First-principles data

tetragonal Sc2Mg2Zr (No. 139) by r2SCAN -> heat of formation 0.0 eV atom⁻¹
rhombohedral (S8)3(PBr3) (No. 160) by r2SCAN+rVV10 -> heat of formation -0.1 eV atom⁻¹
hexagonal AcHS (No. 194) by r2SCAN -> heat of formation -1.8 eV atom⁻¹
orthorhombic Cs2BrClF8 (No. 71) by r2SCAN -> heat of formation -1.7 eV atom⁻¹